gaseous InBrI, name: bromoiodoindium by ωB97M-V without VV10//ωB97X-D3(BJ) (remark: not checked against measurements) → orientationally averaged static electronic polarizability 15.5 Å^3
SiO2 on Si(001) under 1.5% biaxial compression, Si dangling bond (backed by three Si, a centre of the Pb family) near the interface, 0.9 Å into the Si from interface 1 by TASK (remark: one site in one model; shallow levels aren't counted) → ground-state charge state in the p-type limit (E_F at the Si VBM) 0.00 e, stable charge state at the Si CBM -1 e
single-silanol-terminated (101) surface of α-cristobalite SiO2 with a hydroxyl density of 4.9 nm⁻², etch step (*O)3Si(NH2) + HCl(g) → (*O)3SiCl + NH3(g) (HCl replacing NH2), 1.63 nm² cell by r2SCAN+rVV10 → ΔE_ZPE (separated reactants → separated products) 0.06 eV
Rh in No. 225, (5 -1 1)-oriented surface, unreconstructed, vicinal to (100) by LDA on rescaled PBEsol geometries (remark: not checked against measurements) → surface energy σ 3.14 J/m²
the reaction MoH2* → MoH* + H* on Si-terminated Mo5Si3(110) by rev-vdW-DF2 (remark: this method missed its lab check) → reaction barrier measured from the adsorbed reactant 0.05 eV
vapor-phase CH3OH addition to MoOCl3 producing Mo(CH3O)(OH)Cl3 by ωB97M-V//ωB97X-D3(BJ) (remark: not checked against measurements) → 298 K reaction enthalpy -29.2 kJ/mol, molar Gibbs energy change on reaction at 100 °C and a pressure of 1 bar 34.4 kJ/mol, molar Gibbs energy change on reaction at 200 °C and a pressure of 1 bar 51.5 kJ/mol, molar Gibbs energy change on reaction at 300 °C and a pressure of 1 bar 68.4 kJ/mol, molar Gibbs energy change on reaction at 400 °C and a pressure of 1 bar 85.0 kJ/mol
Ru in P63/mmc, cleavage through a sheet of interstitial B in the (0001) plane, 3.95 B per nm² or 1 per 4 primitive cells of the plane, neutral cell, cut between atomic planes 2.13 Å apart by r2SCAN+rVV10 on r2SCAN geometries (remark: not checked against measurements) → change in relaxed ideal work of fracture per B atom (energy at the new surface minus that in the bulk, negative if embrittling) -1.18 eV, relative change in relaxed work of separation with respect to the pure crystal -11.5 %, energy per unit cross-sectional area to cleave into two relaxed surfaces 5.78 J/m²
gas-phase reaction Hf(NCO)(NMe2)3 → Hf(NMe2)3 + NCO by a collision-limit estimate on PBE0-D3(BJ) (remark: not checked against measurements) → maximum possible log10 k∞ at 200 °C, k∞ in s⁻¹ -40.9, maximum possible log10 k∞ at 300 °C, k∞ in s⁻¹ -30.5, maximum possible log10 k∞ at 400 °C, k∞ in s⁻¹ -23.1
an isolated pair of neutral Cr and Xe atoms, lowest electronic state found, relative to the separate atoms by scalar-relativistic MP2 (remark: not checked against measurements; less sure, as one determinant describes the pair poorly) → pair interaction energy at an interatomic distance of 0.4 Å 3895.5 eV, pair interaction energy at an interatomic distance of 1.6 Å 18.38 eV, pair interaction energy at an interatomic distance of 1.8 Å 8.807 eV
GaInZnO4 in No. 160, gadolinium on the gallium site, with the pure elements as reservoirs by r2SCAN with HSE06 band edges (remark: the guest's 4f shell is frozen; not checked against measurements) → energy of defect formation with the Fermi level at the gap centre -2.67 eV, thermodynamically stable charge state at E_F = E_VBM + E_g/2 0.00 e
clean anatase TiO2(101), ligand transfer O* + SOCl2 → O-SOCl* + Cl*, which hands Cl to a top Ti atom (originally bonded to 5 O), 1.55 nm² cell by RPBE//r2SCAN+rVV10 (remark: not checked against measurements) → binding energy of the reactant on the surface before reaction (negative if bound) 0.09 eV, reaction energy ΔE_r from the isolated reactants to the product -0.07 eV, lowest reaction energy found among the sites, separated reactants to product -0.39 eV
a-SiN:H with 20 at.% H (Si44N62H26 model), reaction Si-H + H2O → Si-OH + H2 of one molecule with one Si-H bond, at one 1.48 Å bond picked for a low transition state, with the attacked Si bonded to 1 H and 3 N, and the leaving H to 1 Si by PBE0-D3(BJ) on r2SCAN+rVV10 geometries (remark: barely checked against measurements; the glass is a bond-switching model; other bonds change too; probably about 0.2 eV too low, to judge by coupled cluster on molecules) → transition-state energy relative to the gas-phase molecule and pristine glass 0.91 eV, energy barrier relative to the most stable pre-reaction complex at the bond 1.67 eV
aqueous cleavage of the Si-O bond of Si(OSiH3)2(OH)-OSiH3 (a cluster model of SiO2) by water (helped by NH4⁺), 3 further explicit waters, etchant at 1 mol/L, associative path by r2SCAN-D4/SMD//B3LYP-D4 (remark: this method missed its lab check; the change with temperature is unreliable) → log10 k (Eyring, per bond, k in s⁻¹, 80 °C, 1 M etchant) -0.6
dissociation of an isolated SiCl3(NSi2H6) molecule into SiCl2(NSi2H6) and Cl⁻ upon capture of a free electron by B2GP-PLYP-D3(BJ)//ωB97X-D3(BJ) (remark: not checked against measurements) → thermodynamic threshold (T = 0 K) 1.21 eV
gas-phase dissociative electron attachment e⁻ + SiMe2Cl2 → SiMe2Cl⁻ + Cl by B2GP-PLYP-D3(BJ)//ωB97X-D3(BJ) (remark: not checked against measurements) → thermodynamic threshold (T = 0 K) 3.44 eV
a 4-layer stack of BN in Ab Bc Ca Ac stacking, sites lettered from the bottom, anions in capitals by r2SCAN+rVV10 → vertical distance between the adjacent surface atomic planes of layers 1 and 2, counted from the bottom 3.277 Å, vertical distance between the adjacent surface atomic planes of layers 2 and 3, counted from the bottom 3.267 Å, vertical distance between the adjacent surface atomic planes of layers 3 and 4, counted from the bottom 3.289 Å